Within HSE06-D3(BJ)//r²SCAN+rVV10, the reaction La* + 3 F* + 3 H2O(g) → La vacancy + La(OH)3(g) + 3 HF(g) at a top La atom (originally bonded to 9 F) on (0001) facet of LaF₃ (cell area 1.33 nm²) (remark: r2SCAN+rVV10 missed its lab check on which materials etch) is found to have an overall reaction energy, normalised to the number of atoms removed of 7.97 eV.
The reaction Ag* + Cl* + Hhfac(g) → Ag vacancy + Ag(hfac)(g) + HCl(g) at a top Ag atom (originally bonded to 4 Cl) on AgCl(100) (1.81 nm² cell) was studied in ωB97M-V//r²SCAN+rVV10 (remark: r2SCAN+rVV10 missed its lab check on which materials etch; the whole slab distorted, so it may not be the real surface), where its overall reaction energy, normalised to the number of atoms removed equals 3.42 eV.
Within r²SCAN+rVV10, the reaction Zr* + 4 F* + 4 SiH4(g) → Zr vacancy + ZrH4(g) + 4 SiH3F(g) at a top Zr atom (originally bonded to 6 F) on ZrF₄ in amorphous form (cell area 1.39 nm²) (remark: this method missed its lab check on which materials etch; one site of one small amorphous model) is found to have an overall reaction energy, normalised to the number of atoms removed of 8.03 eV.
Within HSE06-D3(BJ)//r²SCAN+rVV10, the reaction Sn* + 4 F* + 3 Hdmae(g) → Sn vacancy + SnF(dmae)3(g) + 3 HF(g) (dmae = 2-dimethylaminoethoxide) at a top Sn atom (originally bonded to 6 F) on (001) facet of SnF₄ (cell area 1.65 nm²) (remark: r2SCAN+rVV10 missed its lab check on which materials etch) is found to have an overall reaction energy, normalised to the number of atoms removed of 3.39 eV.
The reaction Ga* + 3 F* + NH3(g) → Ga vacancy + GaF2(NH2)(g) + HF(g) at a top Ga atom (originally bonded to 5 F) on GaF₃(011̄2) at its fivefold site (cell area 2.01 nm²) was studied in ωB97M-V//r²SCAN+rVV10 (remark: r2SCAN+rVV10 missed its lab check on which materials etch), where its overall reaction energy, normalised to the number of atoms removed equals 4.76 eV.
The etch reaction MgO(s) + 2 HCl(g) + DME(g) → MgCl2(DME)(g) + H2O(g) (DME = 1,2-dimethoxyethane) of periodic bulk crystal of MgO (Fm-3m) was studied in rev-vdW-DF2//r²SCAN+rVV10 (remark: only r2SCAN+rVV10 has a lab check's verdict), where its overall reaction energy, normalised to the number of atoms removed equals -0.39 eV.
Within r²SCAN+rVV10, the reaction Hf* + 4 F* + iPrOH(g) → Hf vacancy + HfF3(OiPr)(g) + HF(g) at a top Hf atom (originally bonded to 6 F; already out on the surface, 6.3 Å from its lattice site) on F-terminated m-HfO₂(1̄11) (18.3 F nm⁻²) (restructured surface, 1.31 nm² supercell) (remark: this method missed its lab check on which materials etch; the surface has many rebuilt forms, and lower ones may exist; the surface is metastable, as it has a lower form) is found to have an overall reaction energy, normalised to the number of atoms removed of 2.93 eV.
The reaction Mg* + 2 F* + 2 iPrOH(g) → Mg vacancy + Mg(OiPr)2(g) + 2 HF(g) at a top Mg atom (originally bonded to 5 F) on (110) facet of MgF₂ (cell area 1.58 nm²) was studied in RPBE//r²SCAN+rVV10 (remark: r2SCAN+rVV10 missed its lab check on which materials etch), where its overall reaction energy, normalised to the number of atoms removed equals 5.81 eV.